Simulation summary

At the HSE06 on r2SCAN geometries level, 4H-SiC (P63mc) with O on 2.78% of the Si sites (1.3×10²¹ cm⁻³) (periodic array of neutral dopants, site beside 4 C (hexagonal), at the undoped r2SCAN lattice, site symmetry m, no spin-orbit coupling) (remark: not checked against measurements; another form is close in energy, and other methods may prefer it) shows an O character of the CBM of 0.7 % and an energy of the minority-spin conduction band edge relative to the majority-spin edge of 0.026 eV.